| Formula | Symmetry | Case | Functional | Remark | Result |
|---|---|---|---|---|---|
| CuAu-ordered GaAlAs2 | No. 115 | iron substitutional on gallium (Fe_Ga), an ordered alloy | DD-RSH-CAM | this method missed its lab check on levels | 300 K emission peak width (FWHM) for capture of a CBM electron by the 0 charge state 0.21 eV |
| gas-phase ion-pair formation e⁻ + AlH(iPr) → AlH⁻ + iPr⁺ + e⁻ | - | - | r2SCAN-D4//ωB97X-D3(BJ) | not checked against measurements | E_th (thermochemical, 0 K) 8.61 eV |
| supported cluster of 3 molybdenum atoms on bare β-Si3N4(0001) | - | - | r2SCAN+rVV10 | the surface is metastable, as it has a lower form; this method missed its lab check; reactions weren't searched for, so a lower one may exist | energy of a surface-bond-breaking form relative to the ground-state intact form -0.03 eV |
| bare Ru(0001) | - | tricarbonyl(trimethylenemethane)ruthenium adsorbed on a full inhibitor layer of ethanethiol (bound by EtSH → C2H5S* + ½ H2; 6.3 per nm²), less one molecule per cell,, 1.57 nm² cell, gas at 10 Pa | transition-state theory on r2SCAN+rVV10 | not checked against measurements; with estimated vibrations | base-10 logarithm of the equilibrium fractional coverage of the intact adsorbate at 250 °C, without reactions -9.5 |
| elementary step TiF* → Ti* + F* on the Al-terminated (110) surface of γ-phase TiAl | - | - | rev-vdW-DF2 | - | d(Ti–F) at the transition state for the bond being cleaved 3.19 Å; absolute value of the transition-state imaginary frequency, frozen slab 153 1/cm; net Bader charge of the adsorbate at the transition state -0.46 e; ZPE correction to the forward barrier -0.02 eV |
| diamond cubic Si | Fd-3m | Sb on Si's site next to interstitial Cl, net spin 1 μB at charge +1 and 0 μB at charge 0, in a metastable form at charge 0 | DFT (r2SCAN) | one charge is never the lowest (negative U); the pair isn't bound at some charges; one vibration describes it poorly; from an extrapolated curve; such values missed their lab check | mean number of phonons emitted (Huang–Rhys factor) on relaxing in charge state 0 from the charge +1 geometry 13 |
| gas-phase ion-pair formation e⁻ + Ga(allyl)Me2 → Ga(allyl)Me⁺ + CH3⁻ + e⁻ | - | - | CCSD(T)//ωB97X-D3(BJ) | not checked against measurements | E_th (thermochemical, 0 K) 9.11 eV |
| C | No. 227 | (111) ESF | LDA on r2SCAN geometries | not checked against measurements | fault energy per unit area 222 mJ/m² |
| amorphous oxide of Ga and Zn in the atomic ratio 1:2 | - | Zn atom (bonded to 4 O; 3.65 Å from the defect) at an O vacancy holding one H (charge +1; as H on metal; the missing O was bonded to 2 Ga and 1 Zn; nearest metals Ga at 1.8 Å, Zn at 1.9 Å, Zn at 2.5 Å, Ga at 3.2 Å and Zn at 3.6 Å) | DFT (r2SCAN) | such values missed their lab check; a learned potential made the glass; includes a lasting rearrangement of the glass | ⁶⁷Zn NQCC (C_Q) 28.7 MHz; EFG tensor asymmetry 0.55 |
| anatase TiO2 co-doped with 2 Sb on Ti and 2 N on O sites per 8 formula units | - | lowest arrangement found, stress-free, space group Pmm2, the ideal anatase cell's axes a ≤ b | PBEsol on r2SCAN+rVV10 geometries | not checked against measurements | mean N Born charge Z* parallel to a -2.71 e; ⟨Z*_bb⟩ of N -1.39 e; average c-axis Born charge of nitrogen -2.96 e; mean O Born charge Z* parallel to a -3.06 e; ⟨Z*_bb⟩ of O -3.13 e; average c-axis Born charge of oxygen -2.76 e |
| HCl* dissociation to Cl* and H* on the Al-terminated Al3Ti(110) surface | - | - | optB88-vdW//rev-vdW-DF2 | not checked against measurements | energy of reaction with all species adsorbed separately -1.36 eV |
| α-Al2O3 | No. 167 | silicon–vacancy defect pair (Si_Al–Vac_O), charge 0, spin 1/2, about C1 symmetry | PBEsol on HSE06 geometries | this charge is never the stable one | total spin population on the Al atoms 0.40 electrons; total spin population on the O atoms 0.35 electrons; total spin population on the Si atoms 0.26 electrons |
| a-In2O3 | - | O atom (bonded to 3 In; 3.21 Å from the defect) at an O vacancy holding one H (charge -1; as H on metal; the missing O was bonded to 3 In; nearest metals In at 1.4 Å, In at 1.9 Å, In at 2.3 Å, In at 3.1 Å and In at 3.8 Å) | DFT (r2SCAN) | such values missed their lab check; a learned potential made the glass; metals trap two of the electrons, and in HSE06 such forms are almost never as stable as charge +1 | ¹⁷O quadrupole coupling constant (C_Q) 4.62 MHz; EFG tensor asymmetry 0.79 |
| one W atom adsorbed on O-covered TiN(111) (1 ML O at the positions of the next N plane) | - | - | RPBE | the same calculation in r2SCAN+rVV10 missed its lab check on metal adatoms; an idealized termination | adatom adsorption energy, E_ads = E(slab+atom) − E(slab) − E(atom) -3.529 eV |
| the gas-phase reaction Ni(CO)4 → Ni(CO)3 + CO | - | - | a collision-limit estimate on ωB97M(2)//PBE0-D3(BJ) | not checked against measurements | log10(k∞,max/s⁻¹) at 200 °C 1.0; log10(k∞,max/s⁻¹) at 300 °C 4.0; log10(k∞,max/s⁻¹) at 400 °C 6.1 |
| a-InGaZnO (In:Ga:Zn = 2:1:2) | - | Ga atom (neighbours O at 1.84, 1.91, 2.07 and 2.20 Å; H at 1.68 Å; nearest metal Zn at 2.91 Å; 1.68 Å from the defect) at an O vacancy holding one H (charge +1; as H on metal; the missing O was bonded to 1 In, 1 Ga and 1 Zn; nearest metals Ga at 1.8 Å, Zn at 1.9 Å, In at 2.2 Å, In at 3.5 Å and Ga at 3.5 Å) | DFT (r2SCAN) | such values missed their lab check; a learned potential made the glass | nuclear quadrupole coupling constant C_Q of ⁷¹Ga -19.8 MHz; EFG tensor asymmetry 0.84 |
| pristine m-HfO2(001) | - | ordered monolayer of the thiol C18H38S (R-SH → RS* + H*, R = octadecyl, H* on a surface anion), 2.53 molecules per nm², 2 per cell | rev-vdW-DF2 | not checked against measurements; includes a rearrangement of the surface | per-molecule reaction energy ΔE_r (from the uncoated surface and gaseous reactant, ΔE_r < 0 favorable) -2.96 eV; reaction energy per unit area relative to the uncoated surface and gas-phase molecules (negative = favorable) -7.5 eV/nm² |
| Pca2_1 Hf0.5Zr0.5O2:(Y,Ce) with 6.25% Y and 3.12% Ce on the cation sublattice and 1.56% charge-compensating V_O on the O sublattice | - | stress-free, one quasi-random Zr15Hf14Y2CeO63 cell | r2SCAN+rVV10 | - | orientationally averaged static dielectric constant, clamped cell 23.6; ε_11^S (static, a = long axis) 20.6; ε_22^S (static) 24.7; static dielectric constant along the polar c axis at fixed strain 25.6 |
| surface reaction CH3CH(CH3)CH3_ads → CH3CH(CH2)CH3_ads + H_ads on CoAl(110), Al/Co termination | - | - | optB88-vdW//rev-vdW-DF2 | the same calculation in rev-vdW-DF2 missed its lab check | transition-state energy relative to the adsorbed reactant 0.81 eV; apparent activation barrier, referenced to the gas-phase reactant 0.27 eV |
| fluorinated monoclinic ZrO2(-111), with 18.0 F per nm² | - | etch step *ZrF5 + HF(g) → *ZrF5-F + H (on 1 O) (HF splitting its H-F bond), 1.33 nm² cell | RPBE//r2SCAN+rVV10 | not checked against measurements; the surface is metastable, as it has a lower form | energy of adsorption before reaction (negative = favourable) 0.01 eV |
| ZrO2, tetragonal, S.G. P42/nmc, cation sites 6.25% Si and 6.25% Ce | - | stress-free, one quasi-random Zr28Si2Ce2O64 cell | DFT (r2SCAN) | not checked against measurements; the tetragonal cell is distorted, and is tetragonal only on average | short lattice constant of the pseudocubic cell 5.098 Å; intermediate edge length of the pseudocubic cell 5.100 Å; maximum pseudocubic lattice parameter 5.279 Å |
| the reaction N2* → 2 N* on Si-terminated MnP-type RhSi(011) (axes b < a < c) | - | - | rev-vdW-DF2 | this method missed its lab check; a much lower path may exist | transition-state energy relative to the adsorbed reactant 3.02 eV; apparent activation barrier, referenced to the gas-phase reactant 2.91 eV |
| dissociation step N2(ad) → 2 N(ad) on tetragonal MoSi2(112) with Si termination and 9.7 × 10¹⁴ preadsorbed N atoms per cm² | - | 1.24 nm² cell | harmonic transition-state theory on r2SCAN+rVV10//rev-vdW-DF2 | the same calculation in rev-vdW-DF2 missed its lab check on clean surfaces' barriers; the layer has a lower arrangement that the search missed; the surface itself rearranges; may include a further rebuilding of the surface | log10 of the reactive sticking coefficient at 300 °C, neglecting site blocking by the layer -7.5 |
| hydrogenated amorphous SiCN with 39 atomic percent hydrogen (simulated as Si36N22C28H54) | - | reaction Si-N + HBr → Si-Br + H-N of one molecule with one Si-N bond, at one 1.77 Å bond picked as typical, with the attacked Si bonded to 3 N and 1 C, and the leaving N to 3 Si at angles of 118° and 122° to the bond | r2SCAN on r2SCAN+rVV10 geometries | barely checked against measurements; the glass is a bond-switching model; probably about 0.2 eV too low, to judge by coupled cluster on molecules; the highest of 2 saddles; the molecule is no longer intact at the start | activation energy E_a from the lowest-energy pre-reaction state at the bond 0.87 eV |
| HfZrO4 | Pc | La on Hf's site, polar orthorhombic phase, Hf and Zr in alternate (001) planes, charge +1, spin 1, about C1 symmetry | r2SCAN on HSE06 geometries | a lower, rearranged state exists; the defect's images may have set the spin's place | total spin population on the Hf atoms -0.04 electrons; total spin population on the La atoms 0.04 electrons; total spin population on the O atoms 2.02 electrons; total spin population on the Zr atoms -0.02 electrons |
| the reaction Cu(acac)2* → Cu(acac)* + acac* on Al-terminated θ-CuAl2(001) precovered with 1.6 CH3CH(CH2)CH3 per nm² | - | 1.83 nm² cell, acac: acetylacetonate | harmonic transition-state theory on r2SCAN+rVV10//rev-vdW-DF2 | the same calculation in rev-vdW-DF2 missed its lab check on clean surfaces' barriers; the surface itself rearranges; counts from the reactant's rearranged layer; no saddle, as the path falls straight to the products; may be too fast, as any rise to the separated fragments isn't counted | log10 of the reactive sticking coefficient at 300 °C, neglecting site blocking by the layer 0.0 |
| Al(CH3)Cl(ads) on Al3Sc(111) with Al/Sc termination | - | - | optB88-vdW//rev-vdW-DF2 | the same calculation in rev-vdW-DF2 missed its lab check | formation energy ΔE_f with respect to solid aluminum and gaseous CH4, HCl and H2 -1.90 eV |
| Pca2_1 ZrO2:(La,Ce) with 6.25% La and 3.12% Ce on the cation sublattice and 1.56% charge-compensating V_O on the O sublattice | - | stress-free, one quasi-random Zr29La2CeO63 cell | hybrid DFT (HSE06) | not checked against measurements | ε_∞ (mean) 4.66 |
| pristine Rh(111) surface | - | etch step NF3(g) → 2 F (each on 2 Rh) + F (on 3 Rh) + N (on 3 Rh) (NF3 breaking its N-F bond), 0.99 nm² cell | r2SCAN+rVV10 | r2SCAN+rVV10's magnetism here may be an artefact | zero-point energy contribution to the activation energy from the adsorbed state -0.03 eV; zero-point correction to the apparent activation barrier, measured from the separated reactants -0.03 eV; zero-point correction to the adsorption energy before reaction -0.01 eV; ΔZPE of reaction (separated reactants → product) -0.06 eV |
| a-InGaZnO4 | - | In atom (bonded to 6 O; 3.81 Å from the defect) at an O vacancy holding one H (charge -1; as H on metal; the missing O was bonded to 3 In and 1 Ga; nearest metals In at 2.1 Å, In at 2.3 Å, Ga at 2.4 Å, In at 2.6 Å and Ga at 3.7 Å) | DFT (r2SCAN) | not checked against measurements; a learned potential made the glass; metals trap two of the electrons, and in HSE06 such forms are almost never as stable as charge +1; without the cell's charged background, about 0.2 eV higher per unit of positive charge; with the core hole its sign may differ | initial-state indium 1s core-electron binding energy minus its mean value in the film without defects -0.41 eV; change in the atom's initial-state In 1s binding energy on introducing the defect -0.12 eV |
| the reactant complex of the gas-phase abstraction Al(CH3)3 + CH3 → Al(CH2)(CH3)2 + CH4 | - | doublet | PBE0-D3(BJ)//ωB97X-D3(BJ) | not checked against measurements | H(298 K) − ΣH(free reactants, 298 K) -27.3 kJ mol⁻¹ |
| Pt(111) with a terrace Cl density of 0.9 per nm² | - | etch step *PtCl + *Cl → PtCl2(g) (the Pt is an adatom, and takes Cl from the terrace), 1.07 nm² cell | r2SCAN+rVV10 | its electronic state is in doubt; the saddle may be that of another motion | Pt-Cl separation at the saddle point (bond formed in the reaction) 3.84 Å; r‡(Pt-Cl), shorter of two cleaved bonds 3.23 Å; Pt-Cl distance at the transition state, a bond that the reaction breaks, longer of two 3.26 Å; lower bound for the TS imaginary mode (magnitude) 44 1/cm |